First-principles data

ωB97M-V/SMD//B3LYP-D4 run on seventh transition state in the aqueous cleavage of the Si-N bond of Si(NH2)2(OH)-NHSiH3 (a cluster model of silicon nitride) by water (helped by H3PO4), 3 further explicit waters, etchant at 1 mol/L, associative path; at this point: H transfer finished: Wiberg bond index of the Si–N bond to the leaving group = 0.47, intrinsic atomic orbital (IAO) charge on the Si center = 1.80 e, leaving-nitrogen IAO charge = -0.94 e